{"formula": "Nb4Ta2C3", "sg": "C2/m, no. 12", "case": "(100) face, 8.1 Å thick", "xc": "AM05", "remark": "doubtful: it includes the strain energy of another functional's geometry", "surface formation energy [J/m2]": 3.9}
{"formula": "HfZrNi2Sn2", "sg": "R3m, no. 160", "case": "(11-20) face, 4.2 Å thick", "xc": "PET-OMat-S (machine-learned potential)", "surface formation energy [J/m2]": 1.6}